First-principles data

Formula & Case & Functional & Remark & ¹⁷O quadrupolar coupling constant C_Q [MHz] & Asymmetry parameter of the nuclear quadrupole interaction \\
\hline
In-Zn-O in the amorphous phase (In:Zn at. ratio 1:5) & O atom (bonded to 2 In and 2 Zn; 2.76 Å from the defect) at an O vacancy holding two H (charge 0; as two H on metals; the missing O was bonded to 3 In; nearest metals In at 2.0 Å, In at 2.3 Å, In at 2.8 Å, Zn at 3.5 Å and Zn at 3.6 Å) & r2SCAN meta-GGA & such values missed their lab check; a learned potential made the glass & 1.54 & 0.89 \\